Calculated properties

* monoclinic ZrSc8N6 (C2/m): r2SCAN meta-GGA ΔHf -1.71 eV per atom
* cubic KCl(100) grown on hexagonal BaAgP(10-10): r²SCAN+rVV10 ideal work of separation 0.378 J/m², minimum atom–atom distance between film and substrate 2.64 angstrom, interface dipole -2.04 eV